Calculated properties

NbCuGe in P4/nmm, #129 | r²SCAN | Drude plasma energy ħΩ_p: 2.49 eV | RMS Fermi velocity: 4.45 ×10⁵ m/s | resistivity–mean free path product (ρλ): 37.1 ×10⁻¹⁶ Ω m² | lowest Drude plasma frequency: 2.43 eV | Drude plasma energy (maximum over directions): 2.61 eV | resistivity–mean free path product along the best axis: 35.3 ×10⁻¹⁶ Ω m²
Y3Ag in P4/mmm, #123 | r²SCAN | Drude plasma energy ħΩ_p: 3.00 eV | RMS Fermi velocity: 3.29 ×10⁵ m/s | resistivity–mean free path product (ρλ): 22.0 ×10⁻¹⁶ Ω m² | lowest Drude plasma frequency: 2.12 eV | Drude plasma energy (maximum over directions): 3.35 eV | resistivity–mean free path product along the best axis: 18.2 ×10⁻¹⁶ Ω m²
Co2SbTe2 in P63/mmc, #194 | r²SCAN+rVV10 | Drude plasma energy ħΩ_p: 3.95 eV | RMS Fermi velocity: 4.93 ×10⁵ m/s | resistivity–mean free path product (ρλ): 15.9 ×10⁻¹⁶ Ω m² | lowest Drude plasma frequency: 2.35 eV | Drude plasma energy (maximum over directions): 4.55 eV | resistivity–mean free path product along the best axis: 12.1 ×10⁻¹⁶ Ω m²
YPtGe in P-6m2 | r²SCAN | Drude plasma energy ħΩ_p: 4.78 eV | RMS Fermi velocity: 5.96 ×10⁵ m/s | resistivity–mean free path product (ρλ): 14.3 ×10⁻¹⁶ Ω m² | lowest Drude plasma frequency: 4.17 eV | Drude plasma energy (maximum over directions): 5.81 eV | resistivity–mean free path product along the best axis: 8.47 ×10⁻¹⁶ Ω m²
La2Zn15Al2 in R-3m, #166 | r²SCAN | Drude plasma energy ħΩ_p: 4.01 eV | RMS Fermi velocity: 7.14 ×10⁵ m/s | resistivity–mean free path product (ρλ): 23.3 ×10⁻¹⁶ Ω m² | lowest Drude plasma frequency: 3.79 eV | Drude plasma energy (maximum over directions): 4.40 eV | resistivity–mean free path product along the best axis: 20.3 ×10⁻¹⁶ Ω m²
B19 VPt | r²SCAN | Drude plasma energy ħΩ_p: 3.37 eV | RMS Fermi velocity: 3.63 ×10⁵ m/s | resistivity–mean free path product (ρλ): 17.1 ×10⁻¹⁶ Ω m² | lowest Drude plasma frequency: 3.07 eV | Drude plasma energy (maximum over directions): 3.71 eV | resistivity–mean free path product along the best axis: 16.1 ×10⁻¹⁶ Ω m²
B2 TiPt in Pm-3m | r²SCAN | Drude plasma energy ħΩ_p: 6.24 eV | RMS Fermi velocity: 4.41 ×10⁵ m/s | resistivity–mean free path product (ρλ): 5.80 ×10⁻¹⁶ Ω m²
Ba3SrAu3 in P21/m, #11 | r²SCAN | Drude plasma energy ħΩ_p: 2.17 eV | RMS Fermi velocity: 3.37 ×10⁵ m/s | resistivity–mean free path product (ρλ): 37.3 ×10⁻¹⁶ Ω m² | lowest Drude plasma frequency: 1.67 eV | Drude plasma energy (maximum over directions): 2.45 eV | resistivity–mean free path product along the best axis: 31.0 ×10⁻¹⁶ Ω m²
Ca2SnBi5 in Cmmm | r²SCAN+rVV10 | Drude plasma energy ħΩ_p: 6.26 eV | RMS Fermi velocity: 9.10 ×10⁵ m/s | resistivity–mean free path product (ρλ): 12.6 ×10⁻¹⁶ Ω m² | lowest Drude plasma frequency: 6.20 eV | Drude plasma energy (maximum over directions): 6.36 eV | resistivity–mean free path product along the best axis: 12.5 ×10⁻¹⁶ Ω m²
Sc4Pt2AgAu in R-3m | r²SCAN | Drude plasma energy ħΩ_p: 4.83 eV | RMS Fermi velocity: 5.08 ×10⁵ m/s | resistivity–mean free path product (ρλ): 11.3 ×10⁻¹⁶ Ω m² | lowest Drude plasma frequency: 4.58 eV | Drude plasma energy (maximum over directions): 4.95 eV | resistivity–mean free path product along the best axis: 10.8 ×10⁻¹⁶ Ω m²
Ni7CuZn4 in P-1, #2 | r²SCAN | Drude plasma energy ħΩ_p: 4.38 eV | RMS Fermi velocity: 3.42 ×10⁵ m/s | resistivity–mean free path product (ρλ): 10.5 ×10⁻¹⁶ Ω m² | lowest Drude plasma frequency: 4.15 eV | Drude plasma energy (maximum over directions): 4.58 eV | resistivity–mean free path product along the best axis: 9.58 ×10⁻¹⁶ Ω m²
Ca6Zn5In in Cmmm, #65 | r²SCAN | Drude plasma energy ħΩ_p: 4.78 eV | RMS Fermi velocity: 6.15 ×10⁵ m/s | resistivity–mean free path product (ρλ): 14.4 ×10⁻¹⁶ Ω m² | lowest Drude plasma frequency: 4.43 eV | Drude plasma energy (maximum over directions): 5.19 eV | resistivity–mean free path product along the best axis: 12.2 ×10⁻¹⁶ Ω m²
Ti4IrIn in C2/m, #12 | r²SCAN | Drude plasma energy ħΩ_p: 3.07 eV | RMS Fermi velocity: 3.19 ×10⁵ m/s | resistivity–mean free path product (ρλ): 17.5 ×10⁻¹⁶ Ω m² | lowest Drude plasma frequency: 1.93 eV | Drude plasma energy (maximum over directions): 3.82 eV | resistivity–mean free path product along the best axis: 11.1 ×10⁻¹⁶ Ω m²
Mn2Rh in Cmcm, #63 | r²SCAN | Drude plasma energy ħΩ_p: 3.61 eV | RMS Fermi velocity: 3.90 ×10⁵ m/s | resistivity–mean free path product (ρλ): 15.7 ×10⁻¹⁶ Ω m² | lowest Drude plasma frequency: 2.15 eV | Drude plasma energy (maximum over directions): 4.58 eV | resistivity–mean free path product along the best axis: 9.11 ×10⁻¹⁶ Ω m²
Zr3Al5 in Cmcm | r²SCAN | Drude plasma energy ħΩ_p: 2.99 eV | RMS Fermi velocity: 4.39 ×10⁵ m/s | resistivity–mean free path product (ρλ): 25.5 ×10⁻¹⁶ Ω m² | lowest Drude plasma frequency: 2.64 eV | Drude plasma energy (maximum over directions): 3.30 eV | resistivity–mean free path product along the best axis: 22.6 ×10⁻¹⁶ Ω m²
Sr3RhAu in P21/c, #14 | r²SCAN | Drude plasma energy ħΩ_p: 1.69 eV | RMS Fermi velocity: 2.97 ×10⁵ m/s | resistivity–mean free path product (ρλ): 54.2 ×10⁻¹⁶ Ω m² | lowest Drude plasma frequency: 1.53 eV | Drude plasma energy (maximum over directions): 1.79 eV | resistivity–mean free path product along the best axis: 48.6 ×10⁻¹⁶ Ω m²
ErNi4Cd in F-43m, #216 | r²SCAN | Drude plasma energy ħΩ_p: 3.74 eV | RMS Fermi velocity: 3.43 ×10⁵ m/s | resistivity–mean free path product (ρλ): 12.5 ×10⁻¹⁶ Ω m²
Zr2Ga in P63/mmc, #194 | r²SCAN | Drude plasma energy ħΩ_p: 4.15 eV | RMS Fermi velocity: 3.76 ×10⁵ m/s | resistivity–mean free path product (ρλ): 11.5 ×10⁻¹⁶ Ω m² | lowest Drude plasma frequency: 3.34 eV | Drude plasma energy (maximum over directions): 5.43 eV | resistivity–mean free path product along the best axis: 7.11 ×10⁻¹⁶ Ω m²
NiCu3 in P4/mmm, #123 | r²SCAN | Drude plasma energy ħΩ_p: 6.45 eV | RMS Fermi velocity: 5.89 ×10⁵ m/s | resistivity–mean free path product (ρλ): 7.31 ×10⁻¹⁶ Ω m² | lowest Drude plasma frequency: 6.45 eV | Drude plasma energy (maximum over directions): 6.46 eV | resistivity–mean free path product along the best axis: 6.81 ×10⁻¹⁶ Ω m²
Ca3LaTi4O12 in Pm, #6 | r²SCAN+U | Drude plasma energy ħΩ_p: 1.85 eV | RMS Fermi velocity: 3.16 ×10⁵ m/s | resistivity–mean free path product (ρλ): 45.9 ×10⁻¹⁶ Ω m² | lowest Drude plasma frequency: 1.67 eV | Drude plasma energy (maximum over directions): 1.94 eV | resistivity–mean free path product along the best axis: 42.8 ×10⁻¹⁶ Ω m²
ScTiP in Pnma | r²SCAN | Drude plasma energy ħΩ_p: 1.89 eV | RMS Fermi velocity: 2.28 ×10⁵ m/s | resistivity–mean free path product (ρλ): 32.3 ×10⁻¹⁶ Ω m² | lowest Drude plasma frequency: 1.27 eV | Drude plasma energy (maximum over directions): 2.62 eV | resistivity–mean free path product along the best axis: 17.2 ×10⁻¹⁶ Ω m²
Ba2Pd3InSn4 in P-4m2, #115 | r²SCAN | Drude plasma energy ħΩ_p: 4.34 eV | RMS Fermi velocity: 6.62 ×10⁵ m/s | resistivity–mean free path product (ρλ): 17.7 ×10⁻¹⁶ Ω m² | lowest Drude plasma frequency: 3.01 eV | Drude plasma energy (maximum over directions): 4.87 eV | resistivity–mean free path product along the best axis: 14.1 ×10⁻¹⁶ Ω m²
V3Al2 in C2/c | r²SCAN | Drude plasma energy ħΩ_p: 2.57 eV | RMS Fermi velocity: 2.13 ×10⁵ m/s | resistivity–mean free path product (ρλ): 16.7 ×10⁻¹⁶ Ω m² | lowest Drude plasma frequency: 2.27 eV | Drude plasma energy (maximum over directions): 2.80 eV | resistivity–mean free path product along the best axis: 14.2 ×10⁻¹⁶ Ω m²
Ca3Pt5Al6 in Pmmn | r²SCAN | Drude plasma energy ħΩ_p: 3.93 eV | RMS Fermi velocity: 5.01 ×10⁵ m/s | resistivity–mean free path product (ρλ): 17.0 ×10⁻¹⁶ Ω m² | lowest Drude plasma frequency: 1.98 eV | Drude plasma energy (maximum over directions): 5.31 eV | resistivity–mean free path product along the best axis: 9.89 ×10⁻¹⁶ Ω m²